DFT results

r2SCAN+rVV10 run on wurtzite Al₀.₇₅Sc₀.₂₅N co-doped with Mg on 2.08% of cation sites and O on 2.08% of anion sites, no applied stress, one SQS realization with cell contents Al₃₅Sc₁₂MgN₄₇O (remark: this method missed its lab check) finished: εxx^∞ (x ⊥ c) = 4.77, optical dielectric constant along the c-axis = 4.96
PBEsol run on (Mg, Nb)-codoped w-GaN with Mg on 8.33% and Nb on 4.17% of cation sites, no applied stress, one SQS realization with cell contents Ga₄₂Mg₄Nb₂N₄₈ (remark: the same calculation in r2SCAN+rVV10 missed its lab check) finished: εxx^∞ (x ⊥ c) = 6.00, optical dielectric constant along the c-axis = 6.22